orthorhombic PbZrO₃, hydrogen interstitial by HSE06 hybrid DFT (remark: a lower state may be missing; the carriers may be the host's own; a further charge may be stable) => most positive thermodynamically stable charge state 1 e
cubic Al₄Sb₃As (P4̄3m), tungsten substituting for aluminum, an ordered alloy by HSE06 hybrid DFT => most positive thermodynamically stable charge state 1 e, lowest stable net charge 0.00 e
As2Se3 (C2/m), interstitial Pt by DD-RSH-CAM (remark: a lower state may be missing; this method missed its lab check) => most positive thermodynamically stable charge state 2 e, lowest stable net charge -2 e
2H-MoSe2 (P63/mmc), Gd on Mo's site by DD-RSH-CAM (remark: this method missed its lab check) => most positive thermodynamically stable charge state 0.00 e
Ga7AlAs8 (F-43m), Pb on Ga's site, an ordered alloy, on the 4a site with 4 As neighbours at a mean 2.46 Å by DD-RSH-CAM (remark: this method missed its lab check) => most positive thermodynamically stable charge state 1 e
wurtzite CdSe (P6₃mc), rhenium substituting for cadmium by DD-RSH-CAM => most positive thermodynamically stable charge state 3 e, lowest stable net charge 0.00 e
orthorhombic Sb₂Se₃ (Pnma), chlorine substituting for selenium, on the 4c site with 3 Sb neighbours at a mean 2.76 Å by HSE06 hybrid DFT (remark: a lower state may be missing; this method missed its lab check) => most positive thermodynamically stable charge state 1 e, lowest stable net charge -1 e
HfZrO4 (Cmmm), Pd on Hf's site by HSE06 hybrid DFT (remark: a further charge may be stable) => most positive thermodynamically stable charge state 0.00 e, lowest stable net charge -4 e
orthorhombic MgZnO₂ (Pmc2₁), lead substituting for magnesium, an ordered alloy by DD-RSH-CAM (remark: a further charge may be stable) => most positive thermodynamically stable charge state 2 e, lowest stable net charge 0.00 e
luzonite Ga₃AlAs₄ (P4̄3m), chromium substituting for aluminum, an ordered alloy by r2SCAN with HSE06 band edges (remark: this method missed its lab check) => most positive thermodynamically stable charge state 1 e
cubic Zn₄SeS₃ (P4̄3m), carbon substituting for selenium, an ordered alloy by r2SCAN with HSE06 band edges (remark: a further charge may be stable; a charge may not be stable) => most positive thermodynamically stable charge state 4 e
monoclinic BiSbTe₃ (P2/m), magnesium substituting for bismuth, an ordered alloy by DD-RSH-CAM (remark: this method missed its lab check) => most positive thermodynamically stable charge state 0.00 e, lowest stable net charge -1 e
α-AlF₃, bismuth substituting for aluminum by HSE06 hybrid DFT (remark: the carriers may be the host's own; a charge may not be stable) => most positive thermodynamically stable charge state 2 e
monoclinic WO₃ (P2₁/c), rhodium substituting for tungsten by r2SCAN with HSE06 band edges (remark: a further charge may be stable) => most positive thermodynamically stable charge state 3 e, lowest stable net charge -3 e
rhombohedral Bi2Se3 (R-3m), Hf on Bi's site by r2SCAN+rVV10 with HSE06 band edges (remark: a further charge may be stable; this method missed its lab check) => most positive thermodynamically stable charge state 1 e, lowest stable net charge 0.00 e
trigonal YOF, calcium substituting for yttrium by r2SCAN with HSE06 band edges (remark: a further charge may be stable; this method missed its lab check) => most positive thermodynamically stable charge state 2 e, lowest stable net charge -1 e